Calculated properties

Crystal, Space group, System, Theory, Result
rock salt magnesium oxide, -, "ε_[110] = +1.6%, uniaxial", rigid-ion Morse (force field), strain energy per atom 1.873 meV per atom; axial stress under uniaxial loading (tensile positive) 3.892 GPa
Sc3Rh2, P-3m1, lattice fixed to that of Sc3Pt2, DFT-HSE06, computed energy band gap 0.00 eV